Computed values

At the PET-OMat-S (machine-learned potential) level, Ta4GaSiN2 (space group P-6m2) shows a single-crystal elastic constant C44 of 143.5 GPa, a Poisson's ratio (Voigt–Reuss–Hill average) of 0.343, a speed of sound (longitudinal, polycrystalline) of 4.932 km s⁻¹, a transverse wave speed cT in a polycrystalline solid of 2.411 km s⁻¹ and a ΘD (elastic) of 337.3 K. According to PET-MAD-S 1.6+D3(BJ) (machine-learned potential), FrLuTe2 (space group P6_3/mmc) has a single-crystal elastic constant C44 of 17.14 GPa, a Poisson's ratio (Voigt–Reuss–Hill average) of 0.245, a speed of sound (longitudinal, polycrystalline) of 2.748 km s⁻¹, a transverse wave speed cT in a polycrystalline solid of 1.598 km s⁻¹ and a ΘD (elastic) of 157.1 K.